DFT results

## Ta2TiFe3As3 [Amm2]
DFT (PBEsol) results
average distance d_avg from Ta to the 15 nearest atoms: 2.864 Å